[DFT (PBE)] BaSb [Pnma]: volume = 40.3 Å³/atom
[DFT (PBE)] RhPtZn2 [Fm-3m]: density = 12.64 g/cm³, energy above competing phases = -39 meV/atom, cohesive energy = 3.88 eV/atom, states at Fermi level = 0.33 per eV per atom
[r2SCAN+rVV10] Na2MnSnTe4 [C2]: formation energy = -0.63 eV/atom
[r2SCAN+U+rVV10] MnMoBr6 [P312]: volume = 27.9 Å³/atom